{"compound": "2H-tungsten(IV) selenide", "system": "Ce substituting for W", "method": "DD-RSH-CAM", "d_NN(Ce–Se) at q = 0 [Å]": 2.70, "magnitude of the Ce displacement from its lattice site for defect charge 0 [Å]": 0.00, "d_NN(Ce–Se) at q = -1 [Å]": 2.72, "magnitude of the Ce displacement from its lattice site for defect charge -1 [Å]": 0.02}